DFT results

When Cd4Mg2SeTe5 (Cm) is calculated with LDA, the mean electron mass is 0.09 m_e.